Calculated properties

| compound | symmetry | functional | ΔH_f [eV per atom] |
|---|---|---|---|
| ordered Mg0.5Cd0.5SiAs2 | #82 | HSE | -0.29 |